Computed values

Formula	Symmetry	Method	Remark	ΔEf [eV per atom]
rhombohedral Zn3InGaS6	R3m	DFT (LDA)	doubtful: the cells may differ in a second way, such as a distortion that only some of them made, so their differences needn't come from the stated change	-0.77
trigonal CaLa2Se3	P-3m1	DFT-PBEsol	-	-2.02
tetragonal Cu2GaGe3	P-4m2	DFT-r2SCAN	-	0.11
BaPtAl6	P4/mmm	PET-OMAD-S (machine-learned potential)	-	-0.45
trigonal Cs2LiInF6	P-3m1	optB88-vdW	-	-3.04
monoclinic KRbIn2As2O	Cm	DFT (LDA)	doubtful: it includes the strain energy of another functional's geometry	-0.82
TiMo2Ru	I4/mmm	DFT-PBEsol	-	-0.23
SrYCuSe3	Cmcm	optPBE-vdW	doubtful: it includes the strain energy of another functional's geometry	-1.63
rhombohedral HfW2N3	R32	DFT-r2SCAN	-	-0.80
InGa5N5Sb	P3m1	vdW-DF3-opt1	-	-0.31
tetragonal Mg3TiPd4	P4/mmm	DFT-r2SCAN	-	-0.68
monoclinic K2AcLaSe4	P2/m	SevenNet-l3i5 (machine-learned potential)	-	-1.83
rhombohedral Sc3AsSe3Te3	R3m	DFT (LDA)	-	-1.18
NaMgCuF6	P312	DFT-PBEsol	-	-2.42
Li4Ag4SeS3	Cm	DFT-r2SCAN	-	-0.80
orthorhombic InGaB2Sb4	Amm2	AM05	-	0.35
triclinic BaPtSe6	P-1	vdW-DF-cx	doubtful: it includes the strain energy of another functional's geometry	-0.47
trigonal BaLaZn2Si2	P-3m1	r2SCAN+D3(BJ)-ATM+SOC	-	-0.60
rhombohedral Ga2Al2P3Sb	R3m	SCAN	doubtful: it includes the strain energy of another functional's geometry	-0.41
orthorhombic HfSi3CGe3	Pmm2	DFT-HSE06	-	0.10
hexagonal MgCdSSe	P63mc	DFT-PBEsol	-	-0.96
orthorhombic ordered Ta0.5Nb0.5Pd2	Pmmm	DFT-PBEsol	-	-0.47
InB4Sb5	Imm2	DFT (LDA)	-	0.41
tetragonal HfZrTa2Ge2	I4mm	BLYP	doubtful: it includes the strain energy of another functional's geometry	-0.45